Computed values

BaSr2AlO in P4/mmm, tetragonal was studied in MACE-MPA-0 (machine-learned potential) (remark: doubtful: the cell and its end members may not have kept one structure), where its mixing energy relative to Ba3AlO and Sr3AlO in the Pm-3m structure equals 6.977 meV atom⁻¹.
Ba2SrAlO in P4/mmm, tetragonal was studied in r2SCAN-L (remark: doubtful: it includes the strain energy of another functional's geometry), where its mixing energy relative to Ba3AlO and Sr3AlO in the Pm-3m structure equals 7.431 meV atom⁻¹.